First-principles data

formula  space group  functional  result
ScMnIn5  P4/mmm  r2SCAN  volume 22.6 Å³ per atom
Tl2Sn2S5  C2/c  r²SCAN+rVV10  electron mass (at 4° from c) 0.36 m_e; electron mass (at 4° from the normal to the bc plane) 2.2 m_e; electron mass (along b) 3.0 m_e
CsRbSnI4  I4mm, tetragonal  HSE06  calculated band gap 1.17 eV
Ni2GaP  P21/c, monoclinic  r2SCAN  permittivity at 633 nm (ε1) 2.1; permittivity at 633 nm (ε2) 20
NbTe2I2  C2/m, monoclinic  r²SCAN+rVV10  calculated least direct gap 0.59 eV; calculated band gap with spin-orbit coupling 0.53 eV
C12H12BF2N3O  P-1, triclinic  r²SCAN+rVV10  energy above hull 168 meV/atom; cohesive energy 5.14 eV/atom; density 1.56 g/cm³
MnCu2Au5  Pbam, orthorhombic  r2SCAN  states at Fermi level with spin-orbit coupling 0.30 per eV per atom
Ti4Ru3Ga  P4/mmm, tetragonal  r2SCAN  states at the Fermi level per eV per atom of its element (Ti 3d) 0.73; states at the Fermi level per eV per atom of its element (Ru 4d) 0.18; states at the Fermi level per eV per atom of its element (Ga 4s) 0.010; states at the Fermi level per eV per atom of its element (Ga 4p) 0.041
PbVTeO6  P-31c, trigonal  r2SCAN  mean spins with what they induce (V) 1 μB
Sc4As3Te  Cmmm, orthorhombic  r2SCAN  permittivity at 633 nm (ε1) 8.8; permittivity at 633 nm (ε2) 9.7
BiGaO4  Cmmm, orthorhombic  r2SCAN  reflectance (450 nm) 20 %; reflectance (550 nm) 19 %; reflectance (633 nm) 20 %; reflectance (650 nm) 20 %
VO2Te  C2/m  r²SCAN+U  sizes of spin moments (with spin-orbit coupling, V) 1.81 μB; net spin moment (with spin-orbit coupling) 2.34 μB per formula unit
Ce6PuO12  R-3  r²SCAN+U  mean Bader charge (Ce) 2.25 e; mean Bader charge (Pu) 2.42 e; mean Bader charge (O) -1.32 e
Ba2PdS3  Immm, orthorhombic  r²SCAN+rVV10  resistivity times mean free path along worst axis 560 ×10⁻¹⁶ Ω m²
Ac3Ni2MnO9  P-3m1  r²SCAN+U  states at Fermi level with spin-orbit coupling 0.07 per eV per atom
Sc4NiGa  C2/c, monoclinic  r2SCAN  plasma frequency 1.91 eV; rms Fermi velocity 1.81 ×10⁵ m/s; resistivity times mean free path 26.5 ×10⁻¹⁶ Ω m²; lowest plasma frequency 1.64 eV; highest plasma frequency 2.21 eV; resistivity times mean free path along best axis 20.0 ×10⁻¹⁶ Ω m²
Rb2Np3O8(TeO3)2  P-1, triclinic  r²SCAN shifted to the HSE06 gap  refractive index at long wavelengths 1.87; electronic permittivity 3.50; refractive index at 589 nm 1.91; birefringence at long wavelengths 0.101; birefringence at 589 nm 0.115; Abbe number 27
Pt2IrS6  C2/m, monoclinic  r²SCAN+rVV10  plasma frequency 1.79 eV; rms Fermi velocity 2.23 ×10⁵ m/s; resistivity times mean free path 39.2 ×10⁻¹⁶ Ω m²; lowest plasma frequency 1.13 eV; highest plasma frequency 2.31 eV; resistivity times mean free path along best axis 24.9 ×10⁻¹⁶ Ω m²
ordered Hf0.5Zr0.5O2  I41/a, tetragonal  r2SCAN  mean electron effective mass 0.97 electron masses
HgAs2  P21/c  r²SCAN+rVV10  formation energy 0.06 eV per atom
Ni(BF4)F  C2/c  r²SCAN+U  largest spin moment within a sphere 1.74 μB; mean spin splitting in the top 1 eV of filled states 0.012 eV; mean spin splitting in the bottom 1 eV of empty states 0.024 eV; best other order less best altermagnet 0.1 meV per magnetic atom
BaMg6In2  P4/mmm, tetragonal  r2SCAN  formation energy -0.22 eV per atom
Zr6RuN4  Cmcm  r2SCAN  interband ε2 (0.5 eV) 67; interband ε2 (0.75 eV) 44; interband ε2 (1 eV) 41; interband ε2 (1.25 eV) 32; interband ε2 (1.5 eV) 26; interband ε2 (2 eV) 17
Cs2KPtO2  Pnnm, orthorhombic  r²SCAN+rVV10  electron density of states mass 2.6 m_e; effective density of conduction states at 300 K 1e+20 per cm³; distance to the next conduction band of its spin 0.00 eV; distance to the conduction bottom of the other spin 1.20 eV; hole mass 6.7 m_e; hole density of states mass 10 m_e
Yb2SiO4(CO3)  P-1, triclinic  r2SCAN  electrons per atom (filled shells, C 2p) 1.4; band centre from the valence band top (filled shells, C 2p) -6.28 eV; electrons per atom (filled shells, O 2p) 4.9; band centre from the valence band top (filled shells, O 2p) -2.92 eV
Ca2ScPd9  P4/mmm  r2SCAN  volume 16.6 Å³ per atom
Mg2Zn4Ga5  Immm  r2SCAN  resistivity times mean free path along worst axis 12.8 ×10⁻¹⁶ Ω m²
KTl3Br6  P21/c, monoclinic  r²SCAN+rVV10  volume 33.7 Å³ per atom
Ba2In2Sn5  P4/mmm, tetragonal  r2SCAN  electrons per atom (filled shells, Ba 5p) 6.0; band centre from the Fermi level (filled shells, Ba 5p) -13.86 eV; electrons per atom (filled shells, In 5s) 1.2; band centre from the Fermi level (filled shells, In 5s) -5.89 eV; electrons per atom (filled shells, In 5p) 2.3; band centre from the Fermi level (filled shells, In 5p) -3.37 eV
Sc4SiSe2S  P2/m, monoclinic  r2SCAN  mean Bader charge (Sc) 1.62 e; mean Bader charge (Si) -1.99 e; mean Bader charge (Se) -1.44 e; mean Bader charge (S) -1.60 e
Ba3Ru2O7  I4/mmm, tetragonal  r2SCAN  site moments (Ru) 1.14 μB
La2PdPt6B  R-3m  r2SCAN  reflectance (450 nm) 46 %; reflectance (550 nm) 53 %; reflectance (633 nm) 55 %; reflectance (650 nm) 55 %